Calculated properties

Crystal  Symmetry  Case  Theory  Theoretical bandgap energy [eV]  measured
ZrHf3O8  P-42m  -  HSE06@PBE  6.38  -
NaHZnSiO4  P212121  +2.25% biaxial strain in the (100) plane, other dimensions held  HSE06@PBE  5.27  -
Nb3TaP4  Pmm2  -  SCAN  0.00  -
Rb5PI2  P4/mmm  -  PBE0@PBE  1.80  -
AlGaIn2Se6  P-6m2  at 1 GPa  PW91  0.00  -
Nb5N6  P63/mcm  +3% biaxial strain in the (0001) plane, other dimensions held  PBEsol  0.00  -
CdPbSSe  R3m  -1.5% biaxial strain in the (0001) plane  vdW-DF-C09  0.62  -
Ni2Pt2GeSi3  Pm  -0.8% biaxial strain in the (001) plane  PBE  0.00  -
cubic perovskite BiAlO3  Pm-3m  at 6 GPa  HSE06@PBE  3.06  -
Al2TeSe  R3m  -  PBE+D3  0.99  -
V2Ti3MoN6  Pmm2  -  LDA  0.00  -
AlLa5O9  P3m1  -  HSE06@PBE  3.72  -
HgCdSTe  P2  -  HSE06@PBE  0.86  -
Ru2Cu3  R-3m  -1% biaxial strain in the (0001) plane  LAK  0.00  -
beta-AgLi  Pm-3m  -  LDA (VWN)  0.00  -
cubic diamond (carbon)  -  -  LDA  4.30  band gap 5.5 eV (diamond, 300 K)
Al2SrB2O7  R32  -  r2SCAN+rVV10  5.13  -
Ta5Nb  Pmmm  on the lattice of Zr5Nb  PBE  0.00  -
zinc oxide (ZnO)  -  +1.5% biaxial strain in the (0001) plane  optB88-vdW  0.75  unstrained ZnO (adamantine, P63mc): band gap 3.3 eV (300 K)
TiSrSi2  Pmc21  at 4 GPa  PW91  0.00  -
V2AgLiCs4O8  Cm  +3% uniaxial strain along [100]  AM05  3.13  -
Au2In5  I4/mmm  at 8 GPa  LDA  0.00  -
Zr2HfCo6Si6  C2/m  +1.5% uniaxial strain along [100]  PBE  0.00  -
In2CO  R-3m  -0.8% uniaxial strain along [0001]  PBE  0.00  -